Calculated properties

Within mBEEF, CdZn<sub>2</sub>STe<sub>2</sub> (P3m1) is found to have a m<sub>h</sub>* (harmonic average over directions) of 0.262 m_e.
Within r2SCAN+SOC, YS<sub>2</sub> (C2/m) is found to have a m<sub>h</sub>* (harmonic average over directions) of 1.201 m_e.
Within DFT-r2SCAN, LiAgCuPS<sub>4</sub> (Aem2) (remark: doubtful) is found to have a m<sub>h</sub>* (harmonic average over directions) of 0.815 m_e.
Within DFT-PBEsol, SrMg<sub>5</sub>SeS<sub>5</sub> (P1) is found to have a m<sub>h</sub>* (harmonic average over directions) of 0.538 m_e and an excess enthalpy over a mechanical mixture of C2/m SrMg<sub>5</sub>Se<sub>6</sub> and C2/m SrMg<sub>5</sub>S<sub>6</sub> of 6.155 meV atom⁻¹.
Within DFT-PBEsol, Cd<sub>4</sub>OSe<sub>2</sub>S (Pc) is found to have a m<sub>h</sub>* (harmonic average over directions) of 0.164 m_e and an excess enthalpy over a mechanical mixture of Pmn21 Cd<sub>4</sub>OS<sub>3</sub> and Pmn21 Cd<sub>4</sub>OSe<sub>3</sub> of -0.231 meV atom⁻¹.
Cs<sub>2</sub>HfCl<sub>5</sub>I (I4mm) was studied in TPSS, where its m<sub>h</sub>* (harmonic average over directions) equals 1.037 m_e.
Within HSE12, ThSe<sub>2</sub>Cl<sub>2</sub> (C2/m) (remark: doubtful) is found to have a m<sub>h</sub>* (harmonic average over directions) of 1.092 m_e.
Within r2SCAN+rVV10, a sheet of As2OS2 (P1) (1 layer) is found to have a m<sub>h</sub>* (harmonic average over directions) of 1.416 m_e.
AlInGe<sub>2</sub>O<sub>7</sub> (Imma) was studied in TM, where its m<sub>h</sub>* (harmonic average over directions) equals 1.576 m_e.
Within r2SCAN+rVV10, CaPb<sub>2</sub>Te<sub>3</sub> (Immm) is found to have a m<sub>h</sub>* (harmonic average over directions) of 0.172 m_e.
A nanosheet of LiO<sub>2</sub>Cl (P4<sub>2</sub>/ncm) (3 layers) was studied in rev-vdW-DF2, where its m<sub>h</sub>* (harmonic average over directions) equals 3.084 m_e.
Ca2Ag2Te2ICl (C2/m) was studied in rev-vdW-DF2, where its m<sub>h</sub>* (harmonic average over directions) equals 0.516 m_e.